Simulation summary

| Crystal | System | Method | Remark | Result |
|---|---|---|---|---|
| NH2 adsorbed on amorphous SiO2 with 4.1 Si-CH3 per nm² | coverage 0.69 per nm², intact | RPBE-D3//r2SCAN+rVV10 | not checked against measurements; one small patch, and a learned potential made the glass | adsorption energy (negative if bound) -0.35 eV |
| H2S/Si(111):Cl, with each top-layer Si bonded to a single Cl | not dissociated, surface concentration 0.87E14 cm-2 | rev-vdW-DF2//r2SCAN+rVV10 | not checked against measurements | adsorption energy (negative if bound) -0.13 eV |
| H2S adsorbed on β-Si3N4(0001) with 6.0 Si-H and 6.0 NH per nm² | coverage 0.67 per nm², intact | r2SCAN+rVV10 | not checked against measurements | adsorption energy (negative if bound) -0.27 eV |
| Al(CH3)3 on the mixed aluminum/cobalt-terminated CoAl (110) surface | - | RPBE//rev-vdW-DF2 | the same calculation in rev-vdW-DF2 missed its lab check; some starts fell apart, so it may be short-lived | adsorption energy (negative if bound) -0.18 eV; formation energy (against Al(s), CH4(g) and H2(g)) 1.93 eV |
| atomic H adsorbed on Ge(100)-(2×1), with one SH and one H on each dimer, and every SH on the same side of the row | surface concentration 0.78E14 cm-2 | ωB97M-V//r2SCAN+rVV10 | not checked against measurements; a bond of the surface opens | adsorption energy (negative if bound) -1.56 eV; adsorption energy (against half a free H2 molecule) 0.80 eV |
| H2O on Ru(0001) with preadsorbed ethylbenzene (1.3 molecules/nm²) | 1.59 nm² cell, PhEt: ethylbenzene | r2SCAN+rVV10//rev-vdW-DF2 | the same calculation in rev-vdW-DF2 missed its lab check on clean surfaces | adsorption energy (negative if bound) -0.66 eV |
| CO2(ads) on O-precovered Rh(211) with an O areal density of 15.0 × 10^14 cm⁻² | simulation cell of 1.07 nm² in the surface plane | RPBE//rev-vdW-DF2 | the same calculation in rev-vdW-DF2 missed its lab check on clean surfaces; the surface itself rearranges; the search may have missed a lower arrangement of the layer | adsorption energy (negative if bound) 0.09 eV |
| CO adsorbed on the amorphous Al2O3 surface carrying 7.2 OH per square nanometre | not dissociated, surface concentration 0.90E14 cm-2 | r2SCAN+rVV10 in VASP | not checked against measurements; one small patch, and a learned potential made the glass; the surface is metastable, as it has a lower form | adsorption energy (negative if bound) -0.41 eV |
| BuSH adsorbed on bare C54-TiSi2(001) | not dissociated, surface concentration 0.64E14 cm-2 | r2SCAN+rVV10 | not checked against measurements; the thin slab distorts; the surface is metastable, as it has a lower form | adsorption energy (negative if bound) -1.44 eV |
| 1,2,4-triazole adsorbed on amorphous HfO2 with 6.7 OH per nm² | coverage 0.84 per nm², intact | ωB97M-V//r2SCAN+rVV10 | not checked against measurements; one small patch, and a learned potential made the glass | adsorption energy (negative if bound) -1.59 eV |
| acetylacetone (enol) adsorbed on W(110), with half a layer of O in threefold hollows (2×1) | not dissociated, surface concentration 0.88E14 cm-2 | r2SCAN+rVV10 | not checked against measurements | adsorption energy (negative if bound) -1.18 eV |
| atomic O adsorbate on a bare monoclinic ZrO2(-111) slab | surface concentration 0.75E14 cm-2 | RPA+rSE@PBEsol//r2SCAN+rVV10 | not checked against measurements | adsorption energy (negative if bound) -2.67 eV |
| SiMe3(NMe2) adsorbed on hydroxylated anatase TiO2(001), with 4.7 terminal OH per nm² | coverage 0.78 per nm², intact | RPA@PBEsol//r2SCAN+rVV10 | not checked against measurements; the real surface's reconstruction is left out; at best metastable, as a reacted form is lower in r2SCAN+rVV10 | adsorption energy (negative if bound) -0.82 eV |
| MoO2* on Mo(321) | - | r2SCAN+rVV10//rev-vdW-DF2 | the same calculation in rev-vdW-DF2 missed its lab check | adsorption energy (negative if bound) -8.03 eV; formation energy (against Mo(s), H2O(g) and H2(g)) -3.59 eV |
| adsorption system SiH3OC(CH3)(CHC(CH3)(O)) on cobalt (0001) | - | rev-vdW-DF2 | this method missed its lab check; a lower, chelated state may have been missed; some starts fell apart, so it may be short-lived | adsorption energy (negative if bound) -0.89 eV; formation energy (against CH4(g), H2O(g), SiH4(g) and H2(g)) 4.25 eV |
| H2S adsorbed on hydroxylated rutile SnO2(110), with 4.7 terminal OH and 4.7 bridging OH per nm² | coverage 0.78 per nm², intact | rev-vdW-DF2//r2SCAN+rVV10 | not checked against measurements; depends on the slab's thickness | adsorption energy (negative if bound) -0.36 eV |
| H2O adsorbed on AlN(10-10), with one OH on each top Al and one H on each top N | coverage 1.08 per nm², intact | ωB97M-V//r2SCAN+rVV10 | not checked against measurements; the surface is metastable, as it has a lower form | adsorption energy (negative if bound) -0.55 eV |
| AlH3 adsorbed on the Al-terminated Al3Ta(110) surface | - | optB88-vdW//rev-vdW-DF2 | the same calculation in rev-vdW-DF2 missed its lab check | adsorption energy (negative if bound) -2.09 eV; formation energy (against Al(s) and H2(g)) -0.88 eV |